Computed values

| compound | symmetry | method | remark | formation energy per atom [eV/atom] |
|---|---|---|---|---|
| AgRbH2I4 | I222 | MACE-MPA-0 (machine-learned potential) | - | -0.59 |
| BaMg4Ge2Si | P4/mmm | HSE | - | -0.41 |
| AlSrSi | P4/nmm | rev-vdW-DF2 | - | -0.33 |
| InZnPtRh | Pmmm | HSE | - | -0.66 |
| NaCdAs | F-43m | RPA@r2SCAN | - | -0.43 |
| Ni2ZnSi2 | I4/mmm | GGA-PBEsol | - | -0.17 |
| BiGaO3 | Cm | SevenNet-0+D3(BJ) (machine-learned potential) | - | -1.64 |
| ZnAgAu2Ti2Mg2 | P-4m2 | rVV10 | - | -0.30 |
| GaTa2C MAX phase | - | r²SCAN | - | -0.60 |
| ZrHfLa2Ge2 | Immm | GGA-PBEsol | - | -0.65 |
| Zn2PdNb | P4/mmm | PET-OMat-S (machine-learned potential) | - | -0.28 |
| AlK2H5 | P4/mmm | SCAN | doubtful: it includes the strain energy of another functional's geometry | -0.33 |
| NaZnAsO4 | I-4 | r²SCAN | - | -1.67 |
| MoRu2TiN4 | P3m1 | GGA-PBEsol | - | -0.26 |
| Mg3Zn2S4Te | P1 | OFR2 | doubtful: it includes the strain energy of another functional's geometry | -1.12 |
| ZnNa4As2 | R-3m | HSE | - | -0.49 |
| YNaSSe | R3m | PET-OMat-S (machine-learned potential) | - | -1.79 |
| TiNb3TaN5 | P3m1 | r²SCAN | - | -1.39 |
| Ag2PbSiSTe3 | Cm | GGA-PBEsol | - | -0.15 |
| Li2SnPbBr6 | Pm | rev-vdW-DF2 | - | -1.33 |
| ZnSr2O2I2 | C2/m | r²SCAN | - | -2.26 |
| Co8Ru | I4/mmm | DFT-LDA | doubtful: it includes the strain energy of another functional's geometry | 0.16 |
| Cd6Te5Se | P31m | MS2 | doubtful: it includes the strain energy of another functional's geometry | -0.42 |
| MoVSe2Te2 | P-6m2 | r2SCAN+rVV10 | - | -0.53 |
| Ba2As | Fm-3m | TM | - | -0.95 |
| TaRuNiZn | F-43m | RPA@r2SCAN | - | -0.27 |
| RhIrBaC2 | I-4m2 | r2SCAN-L | - | 0.03 |
| ReWMoS5Te | Cm | LAK | doubtful: it includes the strain energy of another functional's geometry | -0.60 |
| Ag5ScSi | P4/mmm | r2SCAN+SOC | - | 0.07 |
| SrLiNaSiO4 | I-4 | HSE | - | -2.65 |
| NiCaGe | P4/nmm | DFT-LDA | doubtful: it includes the strain energy of another functional's geometry | -0.62 |
| Ag2BaSiS2Te2 | C2 | r2SCAN-L | doubtful: it includes the strain energy of another functional's geometry | -0.80 |